First-principles data

According to GGA-PBE, a sheet of HfSn2TeS4Se (remark: doubtful: it includes the strain energy of another functional's geometry) has a mixing energy relative to isostructural HfSn2S5Se and HfSn2Te5Se sheets of 3.556 meV per atom.
At the GGA-PBEsol level, a nanosheet of HfSn2Te3S2Se (remark: doubtful: it includes the strain energy of another functional's geometry) shows a mixing energy relative to isostructural HfSn2S5Se and HfSn2Te5Se sheets of 15.63 meV per atom.